Simulation summary

Q: What does DFT-PBE give for Ag3 Bi2 In1 O6 (C2/m, No. 12)?
A: The mean separation ⟨d⟩ between indium and its 6 closest neighbors is 2.223 Å and the mean separation ⟨d⟩ between bismuth and its 6 closest neighbors is 2.406 Å.

Task: estimate the DFT (r2SCAN) result for Al4In2WO12 (P1).
Answer: mean separation ⟨d⟩ between indium and its 6 closest neighbors 2.195 Å

Q: What does DFT-PBE give for Ag3 Bi1 In2 O6 (C2/m, No. 12)?
A: The mean separation ⟨d⟩ between indium and its 6 closest neighbors is 2.225 Å and the mean separation ⟨d⟩ between bismuth and its 6 closest neighbors is 2.376 Å.

Task: estimate the DFT-PBEsol result for Al1 In1 N6 Sc4 (Cm, No. 8).
Answer: mean separation ⟨d⟩ between indium and its 6 closest neighbors 2.289 Å and mean separation ⟨d⟩ between aluminum and its 6 closest neighbors 2.148 Å

Task: estimate the DFT-PBEsol result for Sc3AlInN5 (Cm).
Answer: mean separation ⟨d⟩ between indium and its 6 closest neighbors 2.285 Å and mean separation ⟨d⟩ between aluminum and its 6 closest neighbors 2.142 Å

Task: estimate the DFT (LDA) result for In2Si2O7 (C2/m).
Answer: mean separation ⟨d⟩ between indium and its 6 closest neighbors 2.154 Å

Q: What does DFT (r2SCAN) give for In1 O6 Y3 (Pc, No. 7)?
A: The mean separation ⟨d⟩ between indium and its 6 closest neighbors is 2.206 Å and the mean separation ⟨d⟩ between yttrium and its 6 closest neighbors is 2.297 Å.

Q: What does DFT-PBEsol give for Hf2 In1 N3 (Immm, No. 71)?
A: The mean separation ⟨d⟩ between indium and its 6 closest neighbors is 2.299 Å.